## diamond cubic elemental silicon, gallium substitutional adjacent to interstitial carbon, charge 0, spin 1/2, about C2v symmetry, nucleus: Si with 4 Si at 2.36 to 2.37 Å, 4.95 Å from the atom with the most spin, mean of 4 alike
DD-PBE0 on HSE06 geometries results
remark: the isotropic part lacks core polarization
isotropic ²⁹Si hyperfine coupling a: -5.95 MHz
axial ²⁹Si hyperfine coupling b (A∥ = a + 2b): -0.25 MHz